{"compound": "gas-phase reaction RhCl(PF3)2 → Rh(PF3)2 + Cl", "method": "r2SCAN-D4//PBE0-D3(BJ)", "remark": "not checked against measurements", "reaction enthalpy at 298 K [kJ/mol]": 374.8}
{"compound": "the gas-phase reaction N2 → 2 N", "method": "RPBE//PBE0-D3(BJ)", "remark": "not checked against measurements", "reaction enthalpy at 298 K [kJ/mol]": 964.3}
{"compound": "gas-phase reaction InMe2Et → InHMe2 + C2H4", "method": "PBE0-D3(BJ)", "remark": "not checked against measurements", "reaction enthalpy at 298 K [kJ/mol]": 110.9, "reaction entropy at 298 K and 1 bar [J/(mol K)]": 128}
{"compound": "gas-phase reaction W(NEt2)5 → W(NHEt)(NEt2)4 + C2H4", "method": "r2SCAN-D4//PBE0-D3(BJ)", "remark": "not checked against measurements", "reaction enthalpy at 298 K [kJ/mol]": 42.9}
{"compound": "the gas-phase reaction MoH2Cp2 + Si(NH2)4 → MoH2(NHSi(NH2)3)Cp + CpH", "system": "second reactant: a molecular model of an amino group; surface modeled: silicon nitride", "method": "r2SCAN-D4//ωB97X-D3(BJ)", "remark": "not checked against measurements; the new group bends back onto the metal, which a surface may not allow", "reaction enthalpy at 298 K [kJ/mol]": 139.0}
{"compound": "vapor-phase ligand metathesis of Ta(CH3O)5 with BH3 giving TaH(CH3O)4 and BH2OCH3", "method": "PBE0-D3(BJ)//ωB97X-D3(BJ)", "remark": "not checked against measurements", "reaction enthalpy at 298 K [kJ/mol]": -32.7}
{"compound": "the gas-phase reaction Hf(NMe2)4 + NH3 → Hf(NH2)(NMe2)3 + HNMe2", "method": "CCSD(T)//PBE0-D3(BJ)", "remark": "not checked against measurements", "reaction enthalpy at 298 K [kJ/mol]": 8.2}
{"compound": "the gas-phase protolysis CuCl + (CH3)2NNH2 → Cu(CH3N(CH3)NH) + HCl", "method": "PBE0-D3(BJ)//ωB97X-D3(BJ)", "remark": "the same calculation in ωB97M-V missed its lab check on transition metals' reaction enthalpies", "reaction enthalpy at 298 K [kJ/mol]": 106.9}
{"compound": "the gas-phase reaction Mo(PF3)6 → Mo(PF3)5 + PF3", "method": "ωB97M-V//PBE0-D3(BJ) in PySCF", "remark": "this method missed its lab check", "reaction enthalpy at 298 K [kJ/mol]": 183.6}
{"compound": "gas-phase oxidative addition of CH3CH2I to W(CO)5 to form W(C2H5)I(CO)5", "method": "PBE0-D3(BJ)//ωB97X-D3(BJ)", "remark": "the same calculation in ωB97M-V missed its lab check on transition metals' reaction enthalpies", "reaction enthalpy at 298 K [kJ/mol]": -66.1}
{"compound": "gas-phase protolysis Rh(acac)3 + HI → Rh(acac)2I + Hacac", "system": "Hacac: acetylacetone (enol), acac: acetylacetonate", "method": "PBE0-D3(BJ)//ωB97X-D3(BJ)", "remark": "the same calculation in ωB97M-V missed its lab check on transition metals' reaction enthalpies", "reaction enthalpy at 298 K [kJ/mol]": 17.5}
{"compound": "gas-phase reaction WCl5 + Si(NH2)4 → W(NHSi(NH2)3)Cl4 + HCl", "system": "second reactant: a molecular model of an amino group; surface modeled: silicon nitride", "method": "PBE0-D3(BJ)//ωB97X-D3(BJ)", "remark": "not checked against measurements; the new group bends back onto the metal, which a surface may not allow; strong spin-orbit coupling is left out", "reaction enthalpy at 298 K [kJ/mol]": -72.2}